tetragonal LaCuAlSi2(1 0 0) surface (I-4m2), 6.1 Å slab; WC; DOS within ~0.2 eV of E_F 0.536 states/eV per atom
Ta4Se7S (Pm); rev-vdW-DF2 (remark: doubtful: the cells may differ in a second way, such as a distortion that only some of them made, so their differences needn't come from the stated change); DOS within ~0.4 eV of E_F 0.553 states/eV per atom; ΔE_mix vs. R3m TaSe2 and R3m TaS2 2.263 meV per atom
Ge3Si (C2); r2SCAN; length of lattice vector a 8.325 angstrom; lattice parameter b 8.288 angstrom; length of lattice vector c 7.011 angstrom
HfZrCoAs (P21/m); PBEsol; Debye temperature from elastic constants 371.6 K
trigonal ZrNi8Zn3 (P3m1); TASK; DOS within ~0.4 eV of E_F 0.912 states/eV per atom
XA-type Fe2CoSi(1 1 0) surface, 7.8 Å slab; r2SCAN+rVV10; magnetization M 1.54 μ_B/atom
hexagonal AlIn7 (P-6m2); vdW-DF3-opt1 (remark: doubtful: it includes the strain energy of another functional's geometry); ΔH_mix from the P63/mmc end members Al and In 57.21 meV per atom
monoclinic Y2Si3Ge3 (C2/m); PBEsol; bulk modulus B 89 GPa
monoclinic CaCdC4N4S4 (C2); r2SCAN; bulk modulus B 15 GPa
orthorhombic Fe4PdNi5 (Pmmm); EAM (force field); G_VRH 51.50 GPa; polycrystalline Young's modulus (Hill) 137.9 GPa; polycrystalline Poisson's ratio ν (Hill average) 0.338; aggregate compressional wave velocity V_P 4.881 km s⁻¹; polycrystalline transverse sound velocity 2.412 km s⁻¹; Debye temperature from elastic constants 355.2 K
Sc6ZnBi2 (P-62m); PBEsol; lowest zone-center optical phonon frequency (negative if imaginary) 64.41 cm-1
monoclinic USeO5 (P2_1/m), atomically thin sheet, 1L; r2SCAN+D3(BJ); theoretical bandgap energy 2.53 eV
monoclinic IrAu2Zn5 (C2/m), neutral Au vacancy (V_Au), 32-atom supercell; r2SCAN; mean outward relaxation of the nearest neighbours around the defect -0.068 angstrom; maximum host-atom displacement 0.099 angstrom
hexagonal Mg3Y3Zn2Al (P-62m); PET-OMat-S (machine-learned potential) (remark: doubtful: it relaxed to a cell whose proportions differ from the given one's by over 8%); mean atomic volume 23.1 Å3/atom
tetragonal ZrNi2Si2 (I4/mmm), Mo substituting for Zr (Mo_Zr), 1 in every 5 substituted; MS-PBEl; DOS within ~0.4 eV of E_F 0.565 states/eV per atom
Pd4Ni2Si7Ge (Cm); HSE12s; DOS within ~0.4 eV of E_F 0.249 states/eV per atom
orthorhombic V2ZnHg3Ga2 (Fmmm); r2SCAN+SOC; formation energy from the elements 0.15 eV per atom
Mn4GaAl5 (C2/m), (100) surface, 11.8 Å film; PBEsol; magnetization M 0.83 μ_B/atom
tetragonal NiAl2O4 (I4_1/amd), Be substituting for Ni (Be_Ni), 1 in every 4 substituted; PBEsol; length of lattice vector a 5.627 angstrom; length of lattice vector c 8.034 angstrom; avg. dopant–NN distance (4 neighbors) 1.761 angstrom; ΔV_atom/V_atom -3.136 %
monoclinic Y2Cr2CSi2 (C2/m); PBEsol; Debye temperature from elastic constants 526.6 K
orthorhombic HfZr5N3 (Cmmm), neutral Zr vacancy (V_Zr) (site 3 of 4), 36-atom supercell; r2SCAN; DOS within ~0.4 eV of E_F 0.526 states/eV per atom
hexagonal BaMg6Zn4 (P-6m2), neutral Zn vacancy (V_Zn) (9-fold site), pure-element reservoirs, 33-atom supercell; r2SCAN+SOC (remark: doubtful: it includes the strain energy of another functional's geometry); formation energy E_f 1.03 eV
tetragonal Ba2Ag3Se2S2(1 0 0) surface (I4/mmm), 7.1 Å slab; r2SCAN (remark: doubtful); DOS within ~0.2 eV of E_F 0.266 states/eV per atom
MnRuNiAl (F-43m), (110) surface, 4.1 Å film; MACE-MPA-0 (machine-learned potential); surface energy 1.79 J/m^2